DFT results

When In2SeS [P3m1] is calculated with r2SCAN+rVV10, the calculated min. direct gap is 1.62 eV.